Computed values

TlFeVF6 in Imma / r2SCAN meta-GGA / largest on-site spin moment 3.760 μ_B
SrCo2V2O8 in R-3 / r2SCAN meta-GGA / largest on-site spin moment 2.630 μ_B